First-principles data

Co8Pd (I4/mmm, No. 139), +3% biaxial strain in the (001) plane, other dimensions held
functional: GGA-PBEsol
density of states N(E) averaged over approximately E_F ± 0.2 eV: 1.096 states/eV per atom
spin polarisation near the Fermi level: -72.43 %
highest spin magnetic moment among all atomic sites: 1.775 μB
strain energy: 29.18 meV per atom
average of the two in-plane principal stresses (tension taken as positive): 13.00 GPa